[GGA-PBEsol] Na2Cu2TeO6 (C2/m), +1% uniaxial strain along [001]: highest spin moment of any atom = 0.543 Bohr magnetons, strain energy = 0.358 meV atom⁻¹, uniaxial stress σ (positive in tension) = 0.952 GPa
[HSE03] NaCrSe2 (C2/m, No. 12) (remark: not the ground state): highest spin moment of any atom = 3.175 Bohr magnetons; vs lab value: NaCrSe2 (R-3m): ordered moment = 2.3 μB (for Cr, neutron diffraction)
[r²SCAN] RhPt3O8 (P2/m, No. 10): highest spin moment of any atom = 0.485 Bohr magnetons
[r²SCAN] K2Mn3Ge5O14 (P-1, No. 2): highest spin moment of any atom = 4.500 Bohr magnetons
[GGA-PBE] WVSeTe3 (P3m1, No. 156), lattice parameters set to WMoSeTe3 values: highest spin moment of any atom = 1.129 Bohr magnetons
[GGA-PBEsol] Nb2TiVO8 (Cm, No. 8), +1.5% [010] uniaxial strain: highest spin moment of any atom = 1.598 Bohr magnetons, strain energy = 2.195 meV atom⁻¹, uniaxial stress σ (positive in tension) = 3.045 GPa
[GGA-PBE] La2CoGa7 (P-4m2, No. 115): highest spin moment of any atom = 0.770 Bohr magnetons
[PBE+U] Sr4Gd2Pt6O13 (Fmmm): highest spin moment of any atom = 6.840 Bohr magnetons